hydroxylated α-cristobalite SiO2(101) (single silanols, 4.9 OH/nm²), reaction O-H* + GeCl4 + H2O → O-GeCl3* + HCl + H2O (first ligand exchange), 1.63 nm² cell; HSE06-D3(BJ)//r2SCAN+rVV10 with a CCSD(T) cluster correction (remark: not checked against measurements); E_co-ads (both molecules, before reaction), negative if bound: -1.25 eV; reaction energy with reactants and products at infinite separation: -0.11 eV; energy change on going from infinitely separated reactants to surface-bound products, before any desorb: -0.67 eV; desorption energy of both products into the gas phase: 0.56 eV
a-Si3N4 (4.3 F nm⁻², 4.3 NH nm⁻²), etch step (*N)2(*NH)SiF + HF(g) + H2O(g) → (*N)2SiF2···*NH2 + H2O(g) (HF adding across the Si-N back bond (to *NH), with H2O as the proton's relay), at the Si that starts bonded to F at 1.59, N at 1.69, N at 1.80 and N at 1.84 Å, 1.16 nm² cell; RPBE//r2SCAN+rVV10 (remark: not checked against measurements; one patch of a glass that a learned potential made; one site of one small amorphous model; the surface is metastable, as it has a lower form); simultaneous adsorption energy of both reactant molecules (below zero when bound): -0.70 eV